Simulation summary

GaCu$_{3}$Zr$_{2}$ (space group Fmmm, orthorhombic), on the lattice of Zr2Zn3Ga
functional: r2SCAN
mean distance to the nearest neighbour: 2.617 Å
mean distance from the Cu site to its 3 nearest neighbours: 2.464 Å

Sn$_{4}$SSe$_{2}$Te (space group I$\bar{4}$m2, tetragonal)
functional: PET-MAD-S 1.6 (machine-learned potential)
energy of formation: -0.35 eV per atom

BaFeSeO6 (space group P312, No. 149), lattice parameters set to BaFeTeO6 values
functional: mBEEF
net moment: 0.22 μB per atom

Pt6AgAu (space group P4/mmm)
functional: PBEsol
calculated band gap: 0.00 eV

Ga3Al4BN8 (space group P3m1)
functional: PBEsol
calculated smallest direct gap: 2.827 eV

ZnHgMg$_{2}$Te$_{4}$ (space group R3m, rhombohedral)
functional: PBEsol
remark: without LO-TO splitting
top optical phonon: 278 cm⁻¹

InGa6As5Bi2 (space group Imm2)
functional: r2SCAN
longest distance from As to its first shell of neighbours: 2.626 Å

NiGe4 (space group P3121)
functional: MS0
density of states within about 0.4 eV of the Fermi level: 0.375 states/eV per atom